DFT results

Cu5La6Sb8 (I-4, tetragonal), (103) slab; PBEsol; surface energy σ: 1.0 J m⁻²